DFT results

Task: estimate the rev-vdW-DF2 result for the reaction RuOF4* + Si* → RuOF3* + SiF* on Ru(0001).
Answer: d_TS(Ru-F), breaking bond 2.37 angstrom, d_TS(F-Si), forming bond 2.14 angstrom, ν_imag of the transition state (magnitude, slab frozen) 239 cm⁻¹, Q_ads^TS (Bader, net) -1.21 e and zero-point vibrational energy correction to the forward reaction barrier -0.04 eV